DFT results

| Crystal | Space group | System | Theory | Remark | Result |
|---|---|---|---|---|---|
| orthorhombic Mo3 N4 Ti5 | Pmm2, #25 | - | DFT-r2SCAN | - | average DOS within approximately ±0.4 eV of the Fermi level 0.609 states/eV per atom |
| triclinic Mo4 S2 Se3 Te3 | P1, #1 | point defect Bi_Te (site 2 of 3), 1 in 6 | r²SCAN+rVV10+SOC | doubtful: it includes the strain energy of another functional's geometry | substitutional energy 1.33 eV |
| orthorhombic Al3 Ga3 In1 Sb7 | Imm2, #44 | point defect Al_Ga[0] (site 2 of 3), 28-atom cell, from the pure elements | DFT-r2SCAN | - | ΔEf -0.08 eV |
| monoclinic Se3 Te3 Ti1 Zr2 | Cm, #8 | point defect Br_Se (next to 3 Zr), 1 in 9 | rVV10 | - | average DOS within approximately ±0.4 eV of the Fermi level 0.438 states/eV per atom |
| La6InPbGe | P-6 | - | WC | - | average DOS within approximately ±0.4 eV of the Fermi level 1.298 states/eV per atom |
| TaRhAl2 | P4/mmm | Ti substituting for Ta, 1 in 8 | DFT-r2SCAN | - | average DOS within approximately ±0.4 eV of the Fermi level 0.306 states/eV per atom |
| orthorhombic Cu1 Ti5 | Cmmm, #65 | - | DFT-PBEsol | - | theoretical energy band gap 0.00 eV |
| monoclinic I4 In1 Rb2 Tl1 | P2/m, #10 | - | DFT-HSE06 | - | lattice parameter a 8.903 angstrom; cell length b 5.141 angstrom; c-axis lattice parameter 8.905 angstrom |